Calculated properties

compound & symmetry & functional & energy of formation [eV/atom] \\
\hline
rhombohedral MgSc$_{2}$HfO$_{6}$ & R3 & RPA@r²SCAN & -3.6 \\
hexagonal Mg$_{3}$IrGa$_{3}$Ge$_{2}$ & P$\bar{6}$2m & rVV10 & -0.2 \\
orthorhombic ordered Mg$_{0.25}$Cd$_{0.75}$Te & Amm2 & WC & -0.4 \\
hexagonal AsTeCl & P6$_{3}$mc & DFT (LDA) & -0.4 \\
trigonal MgZn$_{2}$O$_{3}$ & P3m1 & DFT-r2SCAN & -2.1 \\
orthorhombic Sr$_{2}$MgBi$_{2}$ & Cmc2$_{1}$ & PET-MAD-S 1.6 (machine-learned potential) & -1.0 \\
monoclinic ordered Cs$_{0.5}$Rb$_{1.5}$TlInTe$_{2}$ & Pm & DFT-PBEsol & -0.6 \\
cubic CdSnF$_{6}$ & Fm$\bar{3}$m & DFT-r2SCAN & -2.6 \\
In7P4As2Sb & R3m & PET-OMat-S (machine-learned potential) & -0.2 \\
Na2AgTlBr3Cl3 & P1 & DFT-PBEsol & -1.1 \\
rhombohedral ordered AlAs$_{0.8}$Sb$_{0.2}$ & R3m & DFT-PBEsol & -0.4 \\
tetragonal Sr$_{4}$ZnAu & P4/mmm & vdW-DF3-opt1 & -0.3 \\